formula & case & theory & remark & result \\
\hline
bare silicon (001) surface with a 2×1 reconstruction & band of the antisymmetric B-H stretch of BH2 bonded to two Ge (one mode per cell) at the reacting site after the step BH3(g) → BH2* + H* (at the two atoms of one dimer (bare Ge and bare Ge)), lateral cell size 2.4 nm² & r2SCAN+rVV10 & not checked against measurements; the product may have lower forms & per-cell infrared absorption intensity for light polarized normal to the surface 0.0 km/mol \\
amorphous SiO$_{2}$ with a surface OH density of 4.1 nm⁻² & band of the symmetric N-C stretch of CH3 bonded to N (one mode per cell) at the reacting site before the step O-H* + (O)2Hf(C5H5)(NMe2)* → (O)3Hf(C5H5)* + HNMe2 (earlier: HfCp(NMe2)3 binds at O-H and loses NMe2 as HNMe2, then the grafted group loses NMe2 as HNMe2 to another O-H), lateral cell size 1.5 nm² & r2SCAN+rVV10 & not checked against measurements; one small patch, and a learned potential made the glass & per-cell infrared absorption intensity for light polarized normal to the surface 5.3 km/mol \\
β-phase Si$_{3}$N$_{4}$ (0001) surface with areal densities of 6.0 NH$_{2}$/nm² and 6.0 NH/nm² & band of the bend of CH bonded to two C (the 9th highest in wavenumber of 9 such; one mode per cell) at the reacting site after the step N-H* + SiPh(OMe)3 → N-SiPh(OMe)2* + MeOH, lateral cell size 1.5 nm² & DFT (PBEsol) & not checked against measurements; the product may have lower forms & per-cell infrared absorption intensity for light polarized normal to the surface 25 km/mol \\
H-terminated diamond(111) (one H per surface C atom) & band of the symmetric N-C stretch of CH3 bonded to N (mixed with the motion of the slab's own bonds; 4 modes per cell) at the reacting site after the step C-H* + Hf(NMe2)4 → C-Hf(NMe2)3* + HNMe2, lateral cell size 0.9 nm² & DFT (PBEsol) & not checked against measurements; the product may have lower forms; less sure, as it couples to atoms that were held & per-cell infrared absorption intensity for light polarized normal to the surface 19 km/mol \\
Si0.5Ge0.5(100)-(2×1), with one H on each dimer atom & band of the antisymmetric deformation of CH3 bonded to N (the lower in wavenumber of 2 such; 2 modes per cell) at the reacting site after the step Si-H* + Hf(NEtMe)4 → Si-Hf(NEtMe)3* + HNEtMe, 1.2 nm² cell & r2SCAN+rVV10 & not checked against measurements; one random arrangement of the alloy; the product may have lower forms & per-cell infrared absorption intensity for light polarized normal to the surface 2.6 km/mol \\
amorphous InGaZnO4 with 6.9 OH per nm² & band of the bend of OH bonded to In and Zn (the lower in wavenumber of 2 such; one mode per cell) at the reacting site after the step O-H* + O-AlMe2* → (O)2AlMe* + CH4 (earlier: AlMe3 monomer binds at O-H and loses Me as CH4), 1.2 nm² cell & DFT (PBEsol) & not checked against measurements; one small patch, and a learned potential made the glass; another conformer than in r2SCAN+rVV10; the product may have lower forms; less sure, as it couples to atoms that were held & per-cell infrared absorption intensity for light polarized normal to the surface 15 km/mol \\
bare ruthenium (0001) substrate & band of the rock of CH2 bonded to C and three Ru (one mode per cell) at the reacting site after the step ZnEt2 → ZnEt* + Et*, lateral cell size 1.0 nm² & DFT (PBEsol) & not checked against measurements; the product may have lower forms & per-cell infrared absorption intensity for light polarized normal to the surface 0.0 km/mol \\
hydroxyl-terminated monoclinic HfO$_{2}$($\bar{1}$11) with 2.3 terminal and 2.3 bridged OH per nm² & band of the antisymmetric Si-Cl stretch of Cl bonded to Hf and Si (mixed with the antisymmetric Hf-O stretch of O bonded to three Hf and Si; antisymmetric Hf-O stretch of OH bonded to two Hf; one mode per cell) at the reacting site after the step O-H* + SiCl4 → O-SiCl3* + HCl, lateral cell size 1.3 nm² & r2SCAN+rVV10 & not checked against measurements; the product may have lower forms; less sure, as it couples to atoms that were held & per-cell infrared absorption intensity for light polarized normal to the surface 0.1 km/mol \\
AlN(10$\bar{1}$0) passivated with one NH$_{2}$ group on every outermost Al and one H atom on every outermost N & band of the bend of NH bonded to Al and Hf (mixed with the Al-N stretch of NH2 bonded to Al; the higher in wavenumber of 2 such; one mode per cell) at the reacting site after the step N-H* + N-Hf(NH2)3* → (N)2Hf(NH2)2* + NH3 (earlier: HfCl4 binds at N-H and loses Cl as HCl, then NH3 replaces the grafted group's Cl with NH2, releasing HCl (three times)), lateral cell size 0.9 nm² & DFT (PBEsol) & not checked against measurements; the product may have lower forms; rough, from few k-points & I$_{IR}$ per cell (in-plane, x + y) 620 km/mol \\